Computed values

NaCaBe2As4 in P4mm
functional: r²SCAN+rVV10
minimum ħω_p over polarizations: 0.18 eV
total solar absorptance of a smooth, flat surface: 44 %
plasmonic quality factor −ε1/ε2 at 633 nm: 1.12
R(633 nm): 62 %
daylight transmittance at a film thickness of 10 nm: 76 %
polarization contrast in reflectance at 633 nm: 54 points